DFT results

1. H₂CuSeO₅ (space group P1̄), neutral oxygen vacancy (site 5 of 5), 36-atom cell: PBEsol (remark: doubtful) total magnetic moment per cell 4 μ_B
2. Hf₈C₂N₃ (space group C2/m), neutral carbon vacancy, 26-atom cell, from the pure elements: PBEsol formation enthalpy 1.78 eV
3. Ca₂Rh₃CuSb₄ (space group P4̄m2), neutral antimony vacancy (site 1 of 3), 30-atom cell: rev-vdW-DF2 density of states within about 0.4 eV of the Fermi energy 0.614 states/eV per atom
4. sodium nickel oxide (NaNiO₂) (space group Pmmn), (100) slab, 7.0 Å film: PET-OMat-S (machine-learned potential) surface energy γ 1.59 J/m²
5. CoAsS (space group Pca21), (010) surface, 5.5 Å film: HSE06 average nearest-neighbor distance ⟨dNN⟩ 2.195 angstrom, z_max − z_min of the slab's atomic positions 3.959 angstrom, minimum nearest-neighbour distance 2.154 angstrom
6. AgIn (space group P6/mmm), gold-on-silver substitution, 1 in 18: PBEsol density of states within about 0.4 eV of the Fermi energy 0.355 states/eV per atom
7. pyrite-type GeN₂, beryllium-on-germanium substitution, 1 in 16: r2SCAN substitutional energy 0.56 eV
8. V₇Mo (space group R3̄m), tantalum-on-molybdenum substitution, 1 in 4: HSE06 (remark: doubtful: it relaxed to a cell whose proportions differ from the given one's by over 8%) substitutional energy 0.62 eV
9. (100) MoPd₂ surface (space group Cmcm), 8.2 Å film: r2SCAN density of states within about 0.2 eV of the Fermi energy 1.148 states/eV per atom
10. Cd8S2Se5Te (space group Cm), N substituting for S (site 2 of 2), 1 in 4: PBEsol theoretical widest gap in the density of states around EF 0.317 eV, theoretical E_gap (HOMO-LUMO) 0.000 eV
11. (100) Ba₂ZnBi₂ surface (space group Cmc2₁), 9.7 Å film: PBEsol surface energy γ 0.60 J/m²
12. (110) AgCu₂Zn₃ surface (space group P4/mmm), 8.0 Å film: HSE06 theoretical Eg 0.00 eV